DFT results

monoclinic PdP4S5 [P2_1/m] by r2SCAN+rVV10 → net moment 0.00 μB per atom
trigonal CaPb4(PO4)3(OH) [P3] by r2SCAN meta-GGA → net moment 0.00 μB per atom
orthorhombic RbAuCrO4 [Cmcm] by r2SCAN+rVV10 → net moment 0.00 μB per atom
hexagonal Sc3Zr3OsBi2 [P-62m] by r2SCAN meta-GGA (remark: the magnetic order is undecided) → net moment 0.16 μB per atom